We ran DFT (r2SCAN) on an O atom (bonded to 2 In, 1 Ga and 1 Zn; 3.80 Å from the defect) at interstitial H (charge +1; as a hydroxyl; nearest metals Zn at 2.5 Å, In at 2.6 Å, Ga at 2.6 Å, Zn at 2.6 Å and Zn at 2.8 Å) in low-density amorphous InGaZnO4 (4.75 g/cm³) (remark: not checked against measurements; a learned potential made the glass; includes a lasting rearrangement of the glass; without the cell's charged background, about 0.2 eV higher per unit of positive charge; with the core hole its sign may differ) and found that its initial-state O 1s binding-energy shift (relative to its element's mean in the defect-free film) is 0.19 eV and its initial-state O 1s binding-energy shift (relative to the same atom without the defect) is -0.22 eV.